We ran r2SCAN+rVV10 on the reaction O-H* + O-SiHCl2* → (O)2SiHCl* + HCl (later ligand exchange; following O-H* + SiHCl3 → O-SiHCl2* + HCl; the grafted Si is bonded to one O of the surface) on OH-terminated α-Al₂O₃(0001) with a bridging-OH coverage of 15.3 per nm² (1.37 nm² cell) (remark: not checked against measurements) and found that its reaction energy to separated products at the most favorable site found is 0.51 eV.
When an O atom (bonded to 4 Zn; 2.82 Å from the defect) at interstitial H (charge -1; as a hydroxyl; nearest metals Zn at 2.4 Å, Ga at 2.4 Å, Ga at 2.6 Å, Ga at 2.8 Å and Zn at 3.1 Å) in amorphous InGaZnO_x (In/Ga/Zn molar ratio 1/3/6) is calculated with r2SCAN (remark: not checked against measurements; a learned potential made the glass; metals trap two of the electrons, and in HSE06 such forms are almost never as stable as charge +1; without the cell's charged background, about 0.2 eV higher per unit of positive charge; with the core hole its sign may differ), the initial-state chemical shift of the O 1s binding energy from its mean in the defect-free film is 0.10 eV and the initial-state ΔBE(O 1s) vs. the same atom without the defect is 0.03 eV.
When the (W_Hf + V_Hf) complex in hafnium zirconate [Pc, monoclinic] (polar orthorhombic phase, Hf and Zr in alternate (001) planes, charge -3, spin 1/2, about C1 symmetry, nucleus: Zr with 7 O at 1.94 to 2.46 Å, 3.87 Å from the atom with the most spin) is calculated with r2SCAN on HSE06 geometries, the net spin within the atom's Voronoi cell is 0.004 electrons.
When an additional cobalt atom in the amorphous Na₂Si₂O₅ matrix (charge +2, Fermi level at mid-gap, mean over cells' lowest sites) is calculated with r2SCAN (remark: not checked against measurements; a learned potential made the glass), the E_sol vs. bulk Co is 1.23 eV and the dissolution energy with respect to a free Co atom is -3.39 eV.
We ran B3LYP-D4/C-PCM on the titanium silicate model compound Si(OH)₃-OTi(OH)₃ undergoing Si–O cleavage by H₃PO₄ in aqueous medium (3 further explicit waters, etchant at 1 mol/L, associative path) (remark: this method missed its lab check; the metal has fewer neighbors than in many solids, so may react far more easily than its film; the metal may hold too few waters; forms with a further bridge, which can be much lower, were left out) and found that its Gibbs free energy increase at 25 °C between the two points that define the ωB97M-V barrier is 59.1 kJ/mol.
When WF₆ adsorbed on bare tetragonal SrTiO₃(001) with TiO₂ termination (coverage 0.83 per nm², intact) is calculated with r2SCAN+rVV10 (remark: the real surface's reconstruction is left out; at best metastable, as a reacted form is lower in r2SCAN+rVV10), the shortest F(adsorbate)-Ti(surface) bond length is 1.97 Å, the shortest W(adsorbate)-O(surface) bond length is 1.85 Å and the largest adsorption-induced change in W-F bond length is 0.262 Å.
We ran optB88-vdW//rev-vdW-DF2 on the surface step Ir(CH₂CHCH₂)₃* + O* → Ir(CH₂CHCH₂)₂(CH₂CHCH)* + OH* on the (100) face of iridium (remark: the same calculation in rev-vdW-DF2 missed its lab check; a lower path, on which other bonds change too, may exist) and found that its activation energy E_a (reference: reactants adsorbed separately) is 0.39 eV.
When an O atom (of a hydroxyl; neighbours Ga at 1.87 Å (which has 4 O), In at 2.20 Å (5 O); H at 0.975 Å; 0.97 Å from the defect) at interstitial H (charge +1; as a hydroxyl; nearest metals Ga at 2.4 Å, In at 2.6 Å, Ga at 2.7 Å, Zn at 2.9 Å and Ga at 3.2 Å) in amorphous InGaZnO_x (In/Ga/Zn molar ratio 1/3/2) is calculated with r2SCAN (remark: such values missed their lab check; a learned potential made the glass), the oxygen-17 quadrupolar coupling C_Q is -6.21 MHz and the asymmetry parameter of the nuclear quadrupole interaction is 0.78.
We ran RPBE//rev-vdW-DF2 on the reaction Ru(Me-amd)2(CO)2* → Ru(CH3NC(CH3)NCH2)(Me-amd)(CO)2* + H* on Ru(10-15) precovered with 5.9 Al per nm² (1.69 nm² cell, Me-amd: N,N'-dimethylacetamidinate) (remark: it binds differently on the clean surface) and found that its ΔE_TS relative to the clean surface (gas-phase reference for both) is 0.75 eV.
We ran PBEsol on HSE06 geometries on the (Mn_Ga + Liᵢ) complex in wurtzite gallium mononitride (charge 0, spin 5/2, about Cs symmetry, nucleus: Ga with 4 N at 1.93 to 1.96 Å, 3.14 Å from the atom with the most spin, mean of 2 alike) (remark: the isotropic part lacks core polarization) and found that its gallium-69 contact hyperfine constant is 8.57 MHz and its dipolar hyperfine coupling T(⁶⁹Ga) (A∥ = A_iso + 2T) is 0.61 MHz.
We ran optB86b-vdW on a bilayer of GaSe-type GaInSe2 (Se-In-Ga-Se from the bottom) on GaSe-type GaInSe2 (Se-Ga-In-Se from the bottom) midway between AbbA BccB and AbbA CaaC stacking (sites lettered from the bottom, anions in capitals) (remark: not checked against measurements; sensitive to the choice of valence shells) and found that its energy difference ΔE from the AbbA BccB stacking order is 16.01 meV per unit cell and its vertical separation between the closest atomic planes of neighboring layers is 3.198 Å.
When the reaction Al(N(CH3)2)2(dmap)* → Al(N(CH3)2)2* + dmap* on Al/Cu-terminated η2-CuAl(001) (axes b < c < a) (dmap: 1-dimethylamino-2-propoxide) is calculated with optB88-vdW//rev-vdW-DF2 (remark: the same calculation in rev-vdW-DF2 missed its lab check; the barrier may be too low, as DFT didn't follow the whole path), the barrier height from the adsorbed reactant to the transition state is 0.92 eV and the E_a,app (from the gas-phase reactant) is -2.52 eV.